r2SCAN gives Ba3Ir2O9 in R-3c a number of 5p electrons per barium atom in filled states of 5.9, a normalized first moment of the occupied Ba 5p projected density of states about the VBM of -11.34 eV, a number of 5d electrons per iridium atom in filled states of 6.1, a normalized first moment of the occupied Ir 5d projected density of states about the VBM of -4.92 eV, a number of 2p electrons per oxygen atom in filled states of 5.0 and a normalized first moment of the occupied O 2p projected density of states about the VBM of -3.05 eV.